Compound & Space group & Case & Method & Remark & E_f [eV/atom] \\
\hline
trigonal In₄GaAlSb₆ & P3m1, No. 156 & - & PET-OMAD-S (machine-learned potential) & - & -0.07 \\
rhombohedral double perovskite Ba₂BiTaO₆ & - & - & GGA-PBE & - & -2.57 \\
tetragonal Cs₂K₃NaO₂Te & P4̄m2, No. 115 & - & MS2 & doubtful: it includes the strain energy of another functional's geometry & -0.99 \\
tetragonal TaIrCoAl & P4mm, No. 99 & - & GGA-PBEsol & - & -0.60 \\
Sb6Se2Te7 & C2/m & - & rev-vdW-DF2 & - & -0.15 \\
Ta3CB2 & Amm2 & - & optB88-vdW & - & -0.36 \\
RuNi3Si8 & P4/mmm & - & PW91 & doubtful: it includes the strain energy of another functional's geometry & -0.34 \\
cubic Zr₃Mg & Pm3̄m, No. 221 & - & GGA-PBE & - & 0.02 \\
tetragonal Ba₂ZrSnO₆ & P4/mmm, No. 123 & - & DFT-LDA & - & -3.16 \\
hexagonal Mg₄AsCl₅ & P6̄2m, No. 189 & - & SevenNet-l3i5 (machine-learned potential) & - & -1.50 \\
trigonal HfZr₂VS₈ & P3m1, No. 156 & - & PET-OMat-S (machine-learned potential) & doubtful: it includes the strain energy of another functional's geometry & -1.33 \\
rhombohedral Al₄C₂Ge & R3m, No. 160 & - & PET-MAD-S 1.6 (machine-learned potential) & - & 0.08 \\
trigonal Sr₃ZnV₂O₉ & P3̄m1, No. 164 & - & PBE+U & - & -2.75 \\
cubic CoCu₂ & Fm3̄m, No. 225 & - & PET-OMat-S (machine-learned potential) & - & 0.67 \\
tetragonal Ba₂InNbO₆ (barium indium niobate) & P4/mmm, No. 123 & - & WC & doubtful: it includes the strain energy of another functional's geometry & -2.72 \\
Pt3Pd2Ni3Si4 & Pm & - & GGA-PBE & - & -0.60 \\
rhombohedral CsScCl₄ & R3̄m, No. 166 & - & SevenNet-l3i5 (machine-learned potential) & - & -1.97 \\
cubic Sr₂HfZrO₆ & Fm3̄m, No. 225 & - & SCAN & - & -3.68 \\
orthorhombic BaSrFe₄Se₆ & Amm2, No. 38 & spins ferromagnetic & r²SCAN & doubtful: it includes the strain energy of another functional's geometry & -0.98 \\
trigonal MoSn₃Se₈ & P3̄m1, No. 164 & - & DFT-LDA & doubtful: it includes the strain energy of another functional's geometry & -0.25 \\
rock salt zirconium monosulfide & Fm3̄m, No. 225 & - & MACE-MPA-0 (machine-learned potential) & - & -1.35 \\
tetragonal MoWO₆ & P4/mmm, No. 123 & - & GGA-PBEsol & - & -2.03 \\
cubic KCaZrNbO₆ & F4̄3m, No. 216 & - & SevenNet-l3i5 (machine-learned potential) & - & -2.78 \\
orthorhombic Ca₂InSb & Amm2, No. 38 & - & GGA-PBEsol & - & -0.71 \\